Calculated properties

scalar-relativistic PBE0 predicts that a free pair of neutral sodium and lutetium atoms (lowest-energy state found, with respect to the isolated atoms) (remark: not checked against measurements) has a pair potential V(r) at r = 0.25 Å of 7469.9 eV, a pair potential V(r) at r = 0.3 Å of 4794.9 eV, a pair potential V(r) at r = 0.35 Å of 3170.3 eV, a pair potential V(r) at r = 0.4 Å of 2182.3 eV, a pair potential V(r) at r = 0.45 Å of 1553.8 eV and a pair potential V(r) at r = 0.5 Å of 1130.5 eV.

scalar-relativistic r2SCAN gives a free pair of neutral arsenic and antimony atoms (lowest-energy state found, with respect to the isolated atoms) (remark: not checked against measurements) a pair potential V(r) at r = 1.3 Å of 50.41 eV, a pair potential V(r) at r = 1.4 Å of 32.41 eV, a pair potential V(r) at r = 1.5 Å of 20.18 eV, a pair potential V(r) at r = 1.6 Å of 11.80 eV, a pair potential V(r) at r = 1.8 Å of 2.249 eV and a pair potential V(r) at r = 2 Å of -1.804 eV.

scalar-relativistic PBE0 gives a free pair of neutral boron and osmium atoms (lowest-energy state found, with respect to the isolated atoms) (remark: not checked against measurements; lacks spin-orbit coupling, which matters here) a pair potential V(r) at r = 1.3 Å of 3.340 eV, a pair potential V(r) at r = 1.4 Å of -0.451 eV and a pair potential V(r) at r = 1.5 Å of -2.835 eV.

scalar-relativistic LDA predicts that a free pair of neutral iridium and platinum atoms (lowest-energy state found, with respect to the isolated atoms) (remark: not checked against measurements; lacks spin-orbit coupling, which matters here) has a pair potential V(r) at r = 1.1 Å of 190.3 eV, a pair potential V(r) at r = 1.2 Å of 115.5 eV, a pair potential V(r) at r = 1.3 Å of 69.71 eV, a pair potential V(r) at r = 1.4 Å of 41.10 eV, a pair potential V(r) at r = 1.5 Å of 22.93 eV and a pair potential V(r) at r = 1.6 Å of 11.59 eV.